Calculated properties

formula, symmetry, system, theory, remark, result
Ir, Fm-3m, "free-standing 1.09 nm thick (110) film, 8 atomic layers, with 9.5 O atoms/nm² adsorbed in an ordered layer on the top face, 300 K, current along [001]", RPBE on rescaled r2SCAN geometries, not checked against measurements, ballistic Landauer conductance per width 14.8 G₀/nm; area-normalized ballistic conductance 1.04 ×10¹⁵ S/m²; Sharvin conductance per unit area relative to the bulk value 0.518; conductivity relative to bulk at the same constant relaxation time 0.232
the reaction CHCHCH* → C2H2* + CH* on Al/Rh-terminated RhAl(110), -, -, r2SCAN+rVV10//rev-vdW-DF2, not checked against measurements, reaction energy with each species adsorbed separately 0.02 eV
the gas-phase silylation RhCl3 + Si2H6 → Rh(SiH3)Cl2 + SiH3Cl, -, -, ωB97X-D3(BJ), a ground state's spin is unsure, ΔS of reaction at 1 bar and 298 K 17.8 J/(mol K); reaction zero-point energy change ΔE_ZPE 3.8 kJ mol⁻¹
gas-phase ion-pair formation e⁻ + InPhCl2 → InPhCl⁺ + Cl⁻ + e⁻, -, -, ωB97M-V//ωB97X-D3(BJ), not checked against measurements, "Eth (thermochemical, 0 K) 7.18 eV"
O vacancy near the interface of HfO₂/SiO₂ on the (001) surface of Si, -, "4.5 Å into the amorphous HfO2 from interface 2, the first interface of SiO2 with HfO2, total charge +1, reaction: H in the O vacancy → the vacancy + H on a nearby anion", HISS + transition-state theory with a kT/h prefactor, one path at one site in one model; not checked against measurements, "log10 of the ZPE-corrected forward rate constant in s⁻¹ at 125 °C -13.6; log10 of the ZPE-corrected forward rate constant in s⁻¹ at 400 °C -2.6; log10 kr (s⁻¹, ZPE-corrected, T = 125 °C) 6.0; log10 kr (s⁻¹, ZPE-corrected, T = 400 °C) 9.1"
adsorbed NH₃ on the (0001) surface of ruthenium, -, supercell area of 1.02 nm², harmonic free energies on RPBE//rev-vdW-DF2, "rough, and ignores reactions", equilibrium areal density of the adsorbate at 200 °C and a NH₃ pressure of 10 Pa 0.0 per nm²; equilibrium areal density of the adsorbate at 300 °C and a NH₃ pressure of 10 Pa 0.0 per nm²; equilibrium areal density of the adsorbate at 400 °C and a NH₃ pressure of 10 Pa 0.0 per nm²
amorphous phase of InGaZnO₄ (270 K/ps quench), -, "Zn atom (bonded to 5 O at 1.95 to 2.13 Å), melt-quench model no. 6, without defects", DFT-r2SCAN, such values missed their lab check; a learned potential made the glass, ⁶⁷Zn quadrupole coupling C_Q (eQV_zz/h) 27.0 MHz; EFG tensor asymmetry 0.35
clean Si(001)-(2×1) surface, -, "band of the wag of AsH2 bonded to Ge (one mode per cell) at the reacting site after the step AsH3(g) → AsH2* + H* (at neighbouring atoms of two dimers in one row (bare Ge and bare Ge)), 2.4 nm² surface cell", rev-vdW-DF2, not checked against measurements; the product may have lower forms, infrared intensity per cell for polarization perpendicular to the surface 4.4 km/mol
"near-interface dangling-bond defect on a Si atom bonded to three O atoms, in SiO₂ on the polar (0001)/(000-1) surfaces of 4H-SiC", -, "4.6 Å into the amorphous SiO2 from interface 1, the Si face, (0001), of 4H-SiC against SiO2, total charge 0, reaction: Si• + HCl → Si-Cl + H", r2SCAN + transition-state theory with a kT/h prefactor, one path at one site in one model; not checked against measurements, "log10 of the ZPE-corrected forward rate constant in s⁻¹ at 125 °C 9.0; log10 of the ZPE-corrected forward rate constant in s⁻¹ at 400 °C 10.8; log10 kr (s⁻¹, ZPE-corrected, T = 125 °C) 5.1; log10 kr (s⁻¹, ZPE-corrected, T = 400 °C) 8.5"
bare Mo(110), -, "C atom (in CH3; bonded to 3 H, and to 3 Mo of the surface) of the adsorbed product of the step NMe2* → NMe* + CH3* (earlier: NMe2 is adsorbed alone), coverage 0.89 per nm²", PBEsol ΔSCF on r2SCAN+rVV10 geometries, not checked against measurements; the product may have lower forms, "core-level C 1s binding-energy shift (relative to C bonded to 3 H and N in gaseous HNMe2, after adding the adsorbate-free surface's work function) -2.31 eV"
atomic H adsorbate on Ge(111) capped with one Cl per top Ge atom, -, coverage of 0.80 × 10¹⁴ cm⁻², HSE06-D3//r2SCAN+rVV10, "not checked against measurements; distant slab atoms move, so it may depend on the cell's size; at best metastable, as a reacted form is lower in r2SCAN+rVV10", "binding energy to the surface (negative if bound) -0.47 eV; adsorption energy E_ads, with ½ E(H₂) as the adsorbate reference 1.79 eV"
amorphous In-Ga-O with In:Ga = 2:1, -, "O vacancy (charge +1; the missing O was bonded to 3 In; nearest metals In at 1.9 Å, In at 2.1 Å, In at 2.3 Å, In at 3.4 Å and In at 3.4 Å)", HSE06 on r2SCAN geometries, not checked against measurements; a learned potential made the glass; this form is never the stable one in HSE06, "root-mean-square width of the entire electron spin resonance spectrum arising from indium, gallium and hydrogen hyperfine interactions 326.2 mT; root-mean-square width of the entire electron spin resonance spectrum arising from indium, gallium and hydrogen hyperfine interactions (neglecting the nucleus that broadens it most) 71.6 mT; PR_spin (fraction of cell, ≈180 atoms) 0.042"
O_i in a-Ga-Zn-O (Ga:Zn = 2:1), -, "peroxo site (q = 0 geometry), O(1)–Ga 1.85/1.97 Å, O(2)–Zn 2.03 Å, O(2)–Ga 2.13 Å", HISS, "a learned potential made the glass; not checked against measurements, and a related check on crystals missed; a single hole may be bound too weakly; one site in one model", (0/-) thermodynamic transition level below the conduction band edge 0.76 eV; (-/2-) thermodynamic transition level below the conduction band edge 2.92 eV; (0/-) thermodynamic transition level above the valence band edge 3.04 eV; (-/2-) thermodynamic transition level above the valence band edge 0.88 eV
adsorbed ZnCl₂ on Rh(111), -, -, detailed balance with unit sticking on r2SCAN+rVV10//rev-vdW-DF2, "the same calculation in rev-vdW-DF2 missed its lab check on binding energies; some starts fell apart, so it may be short-lived; the slab's lower magnetic state isn't used", lg(k_des/s⁻¹) at T = 200 °C -8.1; lg(k_des/s⁻¹) at T = 300 °C -4.0; lg(k_des/s⁻¹) at T = 400 °C -1.2
gas-phase dissociative ionization e⁻ + BF3(thf) → BF2(thf)⁺ + F + 2 e⁻, -, thf: tetrahydrofuran, B2GP-PLYP-D3(BJ)//ωB97X-D3(BJ), not checked against measurements, "Eth (thermochemical, 0 K) 11.92 eV"
amorphous In-Ga-Zn oxide (In:Ga:Zn = 2:1:2), -, "O atom (bonded to 2 In and 1 Zn; 2.96 Å from the defect) at an O vacancy holding one H (charge -1; as H on metal; the missing O was bonded to 3 In and 1 Ga; nearest metals Ga at 1.6 Å, In at 2.2 Å, In at 2.4 Å, In at 2.5 Å and Ga at 3.4 Å)", HSE06 on r2SCAN geometries, "such values missed their lab check; a learned potential made the glass; it may ionize in a larger cell; metals trap two of the electrons, and in HSE06 such forms are almost never as stable as charge +1; includes a lasting rearrangement of the glass", ¹⁷O C_Q 6.07 MHz
α-quartz silicon(IV) oxide, -, "O vacancy adjacent to a substitutional F impurity at the O site (VO–FO), charge 0, spin 1/2, about C1 symmetry, nucleus: Si with 2 O at 1.65 Å and 1 Si at 2.40 Å, part of the defect and with the most spin", DFT-HSE06, the isotropic part lacks core polarization, smallest-magnitude principal value of the ²⁹Si hyperfine tensor -538 MHz; ²⁹Si A-tensor principal component of second-largest magnitude -543 MHz; largest-magnitude principal component of A(²⁹Si) -744 MHz
c-diindium trioxide, -, "substitutional Ga impurity at the In site (GaIn), charge +1, spin 1/2, on the In site with 6 O at a mean 2.18 Å, about C1 symmetry, nucleus: In with 6 O at 2.12 to 2.32 Å, 4.85 Å from the atom with the most spin", DD-PBE0 on HSE06 geometries, -, NQCC of ¹¹⁵In -101 MHz; net unpaired spin inside the atomic Voronoi polyhedron -0.001 electrons
interstitial C in a stack of amorphous SiO2 between Mo(110) electrodes with 1.8 more O per nm², -, "in the electrode's outer plane at interface 1, 8.9×10¹³ per cm²", DFT-PBEsol, one site in one model, net Bader charge of the C atom -1.32 e
"Ti-doped t-ZrO₂ (P42/nmc, 6.25% Ti on cation sites)", -, "epitaxially strained to the (111) plane of the polar phase at -1% biaxial strain, in its own lowest-energy orientation, single Zr₃₀Ti₂O₆₄ SQS", DFT (LDA), not checked against measurements, "min(apc, bpc, cpc) 5.006 Å; intermediate edge length of the pseudocubic cell 5.016 Å; max(apc, bpc, cpc) 5.109 Å"
wurtzite Zn0.67Mg0.33O with Y on 8.33% of the cation sites and compensating vacancies on 4.17% of the cation sites, -, "stress-free, one quasi-random Zn26Mg16Y4O48 cell", DFT-r2SCAN, not checked against measurements, longitudinal sound velocity v33^D 6.39 km/s
Al/Ni-terminated NiAl(110) surface with adsorbed Ni(CH₃NC(CH₃)NCH₂), -, -, r2SCAN+rVV10//rev-vdW-DF2, the same calculation in rev-vdW-DF2 missed its lab check, "formation energy ΔEf with respect to solid nickel and gaseous CH₄, NH₃ and H₂ 5.28 eV"
"hydroxylated monoclinic HfO2(-111), with 2.3 terminal OH and 2.3 bridging OH per nm²", -, "surface Hf atom (bonded to 6 O, and to Br of the adsorbate; 1.9 Å below the adsorbate-free surface's top heavy atom) beside intact adsorbed HBr, coverage 0.76 per nm²", HSE06 ΔSCF on r2SCAN+rVV10 geometries, "its lab check passed, but had no case like this; at best metastable, as a reacted form is lower; less sure for a transition metal in a compound", XPS chemical shift of Hf 4f7/2 from the substrate component 0.22 eV
the gas-phase reaction ZnMe(vinyl) → ZnHMe + C2H2, -, -, ωB97M(2)//PBE0-D3(BJ), not checked against measurements, "heat of reaction at 298 K (ΔH, negative if exothermic) 159.0 kJ mol⁻¹"
3C-carborundum, -, "substitutional Fe impurity at the C site (FeC), charge state 0, optimized geometry with off-center Fe, similar to an interstitial-vacancy complex", r2SCAN + T-matrix, not checked against measurements, frequency of resonant phonon scattering 3.7 THz
the gas-phase reaction Ti(N(CH3)2)4 + Si(NH2)4 → Ti(NHSi(NH2)3)(N(CH3)2)3 + HN(CH3)2, -, second reactant: a molecular model of an amino group; surface modeled: silicon nitride, ωB97M-V//ωB97X-D3(BJ), "another of the model's groups binds in the highest saddle, which may lie too low", Eckart tunnelling correction κ for the highest-energy TS at 100 °C 2.9; Eckart tunnelling correction κ for the highest-energy TS at 200 °C 1.9; Eckart tunnelling correction κ for the highest-energy TS at 300 °C 1.6; Eckart tunnelling correction κ for the highest-energy TS at 400 °C 1.4
AlH(CH₃)₂* on Al/Sc-terminated Al₃Sc(111), -, -, detailed balance with unit sticking on r2SCAN+rVV10//rev-vdW-DF2, "the same calculation in rev-vdW-DF2 missed its lab check on binding energies; some starts fell apart, so it may be short-lived", lg(k_des/s⁻¹) at T = 200 °C -1.2; lg(k_des/s⁻¹) at T = 300 °C 2.0; lg(k_des/s⁻¹) at T = 400 °C 4.2
the gas-phase abstraction Ni(EtCp)2 + H → Ni(cyclo[C(CHCH3)CHCHCHCH])(EtCp) + H2, -, -, ωB97M-V//ωB97X-D3(BJ), this method missed its lab check on activation energies, 298 K activation enthalpy for the doublet channel measured from the separated-reactant asymptote 58.9 kJ mol⁻¹
gaseous InHMe2, -, name: hydridodimethylindium, ωB97M-V//ωB97X-D3(BJ), -, "C 2p contribution to the orbital from which the electron is removed in vertical ionisation 76 %; In 5p contribution to the orbital from which the electron is removed in vertical ionisation 12 %; H 1s contribution to the orbital from which the electron is removed in vertical ionisation 4 %; r_rms (ionized orbital, vertical ionization) 2.0 Å"
"N-substituted t-phase ZrO₂ (space group P42/nmc), 3.12% of anion sites N, 1.56% of O sites vacant for charge compensation", -, "clamping: polar-phase (001) plane at -2% biaxial strain, orientation: lowest in energy for this phase, cell: Zr₃₂O₆₁N₂", DFT-r2SCAN, not checked against measurements, computed energy gap (counting any defect levels) 3.94 eV
reaction Cu(hfac)* + O* → Cu(CF3C(O)CC(CF3)O)* + OH* on Cu(111), -, hfac: hexafluoroacetylacetonate, optB88-vdW//rev-vdW-DF2, this method puts whole depositions too far uphill, reaction energy with each species adsorbed separately 0.31 eV
interstitial K in amorphous Ta₄N₅, -, "largest-void insertion with ionic relaxation, mean of the per-site values", DFT-r2SCAN, not checked against measurements; a learned potential made the glass, insertion energy relative to bulk K 0.69 eV